V2SiO4 (Pnma) by r²SCAN+U => formation energy from the elements -2.58 eV per atom